## aqueous [VO(C6H7O7)(OH)(H2O)]⁺, distorted octahedral, singlet, ligand bound by 1 alcohol O and 2 carboxyl O, protonated at carboxyl O ×3; ligand, in any protonation state: citrate
ωB97M-V/SMD//B3LYP-D4 with no outer waters results
Wiberg bond order from V to the ligand's alcohol O: 0.88
lowest Wiberg bond order from V to the ligand's carboxyl O: 0.13
highest Wiberg bond order from V to the ligand's carboxyl O: 0.30
Wiberg bond order from V to oxo: 2.13
Wiberg bond order from V to hydroxide: 1.01
Wiberg bond order from V to water: 0.34